Computed values

crystal, space group, system, method, result
GaInNAs, Pmn21, -, HSE06, formation energy per atom -0.17 eV/atom
CdIn2N4Si, #121, at a pressure of 15 GPa, HSE06, unit-cell edge length a 4.808 Å; length of lattice vector c 8.654 Å; volumetric mass density 7.075 g cm⁻³; average nearest-neighbour interatomic distance 1.875 Å; minimum first-shell coordination distance d_min of N 1.721 Å; longest N–X distance (X = first-shell neighbor) 1.721 Å